Computed values

AlCd2Cu5 (I4/mmm) / MACE-MPA-0 (machine-learned potential) / Voigt–Reuss–Hill shear modulus: 37.17 GPa / Young's modulus (Voigt–Reuss–Hill average): 99.84 GPa / stiffness matrix element C11: 178.7 GPa / stiffness matrix element C12: 35.94 GPa / stiffness matrix element C13: 99.30 GPa / stiffness matrix element C33: 130.9 GPa
CaLa2Mg3Ni4 (C222) / MACE-MPA-0 (machine-learned potential) / Voigt–Reuss–Hill shear modulus: 22.20 GPa / Young's modulus (Voigt–Reuss–Hill average): 58.92 GPa / Voigt-Reuss-Hill Poisson ratio ν_VRH: 0.327 / longitudinal wave velocity of the polycrystalline aggregate: 4.179 km s⁻¹ / polycrystalline shear wave velocity: 2.120 km s⁻¹ / θD^el: 256.3 K
C2TaV2 (Cmc21) / SevenNet-l3i5 (machine-learned potential) / Voigt–Reuss–Hill shear modulus: 92.72 GPa / Young's modulus (Voigt–Reuss–Hill average): 250.1 GPa / Voigt-Reuss-Hill Poisson ratio ν_VRH: 0.348 / longitudinal wave velocity of the polycrystalline aggregate: 6.474 km s⁻¹ / polycrystalline shear wave velocity: 3.122 km s⁻¹ / θD^el: 473.9 K
CdTa2 (Fmmm) / PET-MAD-S 1.6 (machine-learned potential) / Voigt–Reuss–Hill shear modulus: 60.57 GPa / Young's modulus (Voigt–Reuss–Hill average): 159.6 GPa / Voigt-Reuss-Hill Poisson ratio ν_VRH: 0.317 / longitudinal wave velocity of the polycrystalline aggregate: 3.998 km s⁻¹ / polycrystalline shear wave velocity: 2.068 km s⁻¹ / θD^el: 260.4 K
Al4CuNi2 (C2/m) / PET-OMat-S (machine-learned potential) / Voigt–Reuss–Hill shear modulus: 45.94 GPa / Young's modulus (Voigt–Reuss–Hill average): 121.5 GPa / Voigt-Reuss-Hill Poisson ratio ν_VRH: 0.323 / longitudinal wave velocity of the polycrystalline aggregate: 5.929 km s⁻¹ / polycrystalline shear wave velocity: 3.033 km s⁻¹ / θD^el: 422.6 K
RuSe2 (Pa-3) / rev-vdW-DF2 / Voigt–Reuss–Hill shear modulus: 95.85 GPa / Young's modulus (Voigt–Reuss–Hill average): 236.1 GPa / stiffness matrix element C11: 319.3 GPa / stiffness matrix element C12: 60.05 GPa / stiffness matrix element C44: 78.19 GPa
AsPTe3 (C2/m) / rVV10 / Voigt–Reuss–Hill shear modulus: 22.72 GPa / Young's modulus (Voigt–Reuss–Hill average): 57.00 GPa / Voigt-Reuss-Hill Poisson ratio ν_VRH: 0.254
AlO6ScZn3 (R3m) / rigid-ion Morse (force field) / Voigt–Reuss–Hill shear modulus: 58.30 GPa / Young's modulus (Voigt–Reuss–Hill average): 158.0 GPa / stiffness matrix element C11: 261.9 GPa / stiffness matrix element C12: 154.9 GPa / stiffness matrix element C13: 127.4 GPa / stiffness matrix element C33: 288.7 GPa
Co6NbNi3Ti2 (R3m) / SevenNet-l3i5 (machine-learned potential) / Voigt–Reuss–Hill shear modulus: 56.41 GPa / Young's modulus (Voigt–Reuss–Hill average): 153.4 GPa / stiffness matrix element C11: 266.6 GPa / stiffness matrix element C12: 154.9 GPa / stiffness matrix element C13: 130.6 GPa / stiffness matrix element C33: 273.8 GPa
Cs2KIrO6 (Fm-3m) / r2SCAN / Voigt–Reuss–Hill shear modulus: 21.09 GPa / Young's modulus (Voigt–Reuss–Hill average): 53.99 GPa / stiffness matrix element C11: 81.93 GPa / stiffness matrix element C12: 20.39 GPa / stiffness matrix element C44: 16.31 GPa
AgEuFTe (P4/nmm) / PBEsol / Voigt–Reuss–Hill shear modulus: 23.73 GPa / Young's modulus (Voigt–Reuss–Hill average): 62.44 GPa / stiffness matrix element C11: 94.90 GPa / stiffness matrix element C12: 39.43 GPa / stiffness matrix element C13: 45.38 GPa / stiffness matrix element C33: 64.75 GPa
CoMoTi3V3 (Fmmm) / MACE-MPA-0 (machine-learned potential) (remark: doubtful: the cell is unstable against strain in DFT) / Voigt–Reuss–Hill shear modulus: 29.67 GPa / Young's modulus (Voigt–Reuss–Hill average): 83.01 GPa / Voigt-Reuss-Hill Poisson ratio ν_VRH: 0.399 / longitudinal wave velocity of the polycrystalline aggregate: 5.177 km s⁻¹ / polycrystalline shear wave velocity: 2.123 km s⁻¹ / θD^el: 295.2 K